{"formula": "monoclinic Mn₂TiS₄", "sg": "Cm", "case": "(001) biaxial strain, ε = -1.6%", "xc": "PBEsol+DMFT", "largest screened d-shell local moment in the paramagnetic phase [Bohr magnetons]": 4.308, "instantaneous d-shell moment (maximum over sites) [Bohr magnetons]": 4.376}
{"formula": "Co3Ni2Cu2", "sg": "R3m", "xc": "PBEsol+DMFT", "largest screened d-shell local moment in the paramagnetic phase [Bohr magnetons]": 0.987, "instantaneous d-shell moment (maximum over sites) [Bohr magnetons]": 1.654, "quasiparticle mass enhancement": 2.339}
{"formula": "tetragonal Cs₂NiCl₅", "sg": "P4/mmm", "xc": "PBEsol+DMFT", "largest screened d-shell local moment in the paramagnetic phase [Bohr magnetons]": 0.915, "instantaneous d-shell moment (maximum over sites) [Bohr magnetons]": 1.420, "quasiparticle mass enhancement": 4.429}
{"formula": "orthorhombic Fe₂CoAl₂Ga₂", "sg": "Fmmm", "xc": "PBEsol+DMFT", "largest screened d-shell local moment in the paramagnetic phase [Bohr magnetons]": 0.296, "instantaneous d-shell moment (maximum over sites) [Bohr magnetons]": 1.686, "quasiparticle mass enhancement": 1.421}
{"formula": "rutile VO2", "sg": "P42/mnm", "xc": "PBEsol+DMFT", "largest screened d-shell local moment in the paramagnetic phase [Bohr magnetons]": 0.657, "instantaneous d-shell moment (maximum over sites) [Bohr magnetons]": 1.574, "quasiparticle mass enhancement": 2.038}
{"formula": "cubic WRu₃", "sg": "Pm-3m", "xc": "PBEsol+DMFT", "largest screened d-shell local moment in the paramagnetic phase [Bohr magnetons]": 0.124, "instantaneous d-shell moment (maximum over sites) [Bohr magnetons]": 1.556, "quasiparticle mass enhancement": 1.171}
{"formula": "rhombohedral Co₃Si₂", "sg": "R-3m", "xc": "PBEsol+DMFT", "largest screened d-shell local moment in the paramagnetic phase [Bohr magnetons]": 0.204, "instantaneous d-shell moment (maximum over sites) [Bohr magnetons]": 1.380, "quasiparticle mass enhancement": 1.454}
{"formula": "BiFeO3", "sg": "P4mm", "case": "-1.5% uniaxial strain along [100]", "xc": "PBEsol+DMFT", "largest screened d-shell local moment in the paramagnetic phase [Bohr magnetons]": 4.660, "instantaneous d-shell moment (maximum over sites) [Bohr magnetons]": 4.691}
{"formula": "orthorhombic La₂Fe₄RhB₄", "sg": "Fmmm", "xc": "PBEsol+DMFT", "largest screened d-shell local moment in the paramagnetic phase [Bohr magnetons]": 1.009, "instantaneous d-shell moment (maximum over sites) [Bohr magnetons]": 1.924, "quasiparticle mass enhancement": 2.090}
{"formula": "Rh3PtCu3", "sg": "R3m", "case": "on the lattice of Co3PtCu3", "xc": "PBEsol+DMFT", "largest screened d-shell local moment in the paramagnetic phase [Bohr magnetons]": 0.176, "instantaneous d-shell moment (maximum over sites) [Bohr magnetons]": 1.256, "quasiparticle mass enhancement": 1.168}
{"formula": "monoclinic FeRuGa", "sg": "P2₁/m", "xc": "PBEsol+DMFT", "largest screened d-shell local moment in the paramagnetic phase [Bohr magnetons]": 1.744, "instantaneous d-shell moment (maximum over sites) [Bohr magnetons]": 2.341, "quasiparticle mass enhancement": 3.858}
{"formula": "orthorhombic NbV₂As", "sg": "Cmcm", "xc": "PBEsol+DMFT", "largest screened d-shell local moment in the paramagnetic phase [Bohr magnetons]": 0.210, "instantaneous d-shell moment (maximum over sites) [Bohr magnetons]": 1.884, "quasiparticle mass enhancement": 1.274}
{"formula": "L12 CrPt3", "sg": "Pm-3m", "case": "+1.5% biaxial strain in the (110) plane", "xc": "PBEsol+DMFT", "largest screened d-shell local moment in the paramagnetic phase [Bohr magnetons]": 3.467, "instantaneous d-shell moment (maximum over sites) [Bohr magnetons]": 3.724}
{"formula": "MoCoGe", "sg": "Pnma", "xc": "PBEsol+DMFT", "largest screened d-shell local moment in the paramagnetic phase [Bohr magnetons]": 0.228, "instantaneous d-shell moment (maximum over sites) [Bohr magnetons]": 1.796, "quasiparticle mass enhancement": 1.337}
{"formula": "LaMn2Al5", "sg": "I4/mmm", "case": "on the lattice of HfMn2Al5", "xc": "PBEsol+DMFT", "largest screened d-shell local moment in the paramagnetic phase [Bohr magnetons]": 2.174, "instantaneous d-shell moment (maximum over sites) [Bohr magnetons]": 2.711}
{"formula": "monoclinic TaMo₂S₄", "sg": "C2/m", "case": "constrained to the VMo₂S₄ lattice", "xc": "PBEsol+DMFT", "largest screened d-shell local moment in the paramagnetic phase [Bohr magnetons]": 0.116, "instantaneous d-shell moment (maximum over sites) [Bohr magnetons]": 1.720, "quasiparticle mass enhancement": 1.075}
{"formula": "hexagonal Ni₃Fe", "sg": "P6₃/mmc", "xc": "PBEsol+DMFT", "largest screened d-shell local moment in the paramagnetic phase [Bohr magnetons]": 2.520, "instantaneous d-shell moment (maximum over sites) [Bohr magnetons]": 2.750}
{"formula": "monoclinic VPt₂S₃Se₃", "sg": "Cm", "xc": "PBEsol+DMFT", "largest screened d-shell local moment in the paramagnetic phase [Bohr magnetons]": 1.173, "instantaneous d-shell moment (maximum over sites) [Bohr magnetons]": 2.028}
{"formula": "hexagonal Hf₂CuCo₃", "sg": "P6₃/mmc", "xc": "PBEsol+DMFT", "largest screened d-shell local moment in the paramagnetic phase [Bohr magnetons]": 0.452, "instantaneous d-shell moment (maximum over sites) [Bohr magnetons]": 1.502, "quasiparticle mass enhancement": 1.677}
{"formula": "cubic TaRuCoGa", "sg": "F-43m", "case": "(111) biaxial strain, ε = -1%", "xc": "PBEsol+DMFT", "largest screened d-shell local moment in the paramagnetic phase [Bohr magnetons]": 0.543, "instantaneous d-shell moment (maximum over sites) [Bohr magnetons]": 1.483, "quasiparticle mass enhancement": 1.718}
{"formula": "cubic Ni₇Mg", "sg": "Fm-3m", "xc": "PBEsol+DMFT", "largest screened d-shell local moment in the paramagnetic phase [Bohr magnetons]": 0.261, "instantaneous d-shell moment (maximum over sites) [Bohr magnetons]": 1.031, "quasiparticle mass enhancement": 2.142}
{"formula": "tetragonal Mo₂Al₃", "sg": "I4/mmm", "xc": "PBEsol+DMFT", "largest screened d-shell local moment in the paramagnetic phase [Bohr magnetons]": 0.102, "instantaneous d-shell moment (maximum over sites) [Bohr magnetons]": 1.741, "quasiparticle mass enhancement": 1.101}
{"formula": "orthorhombic ZnNi₅", "sg": "Cmmm", "case": "constrained to the MgNi₅ lattice", "xc": "PBEsol+DMFT", "largest screened d-shell local moment in the paramagnetic phase [Bohr magnetons]": 0.279, "instantaneous d-shell moment (maximum over sites) [Bohr magnetons]": 1.018, "quasiparticle mass enhancement": 2.182}
{"formula": "orthorhombic Hf₂PdP", "sg": "Cmcm", "xc": "PBEsol+DMFT", "largest screened d-shell local moment in the paramagnetic phase [Bohr magnetons]": 0.000, "instantaneous d-shell moment (maximum over sites) [Bohr magnetons]": 0.795, "quasiparticle mass enhancement": 1.005}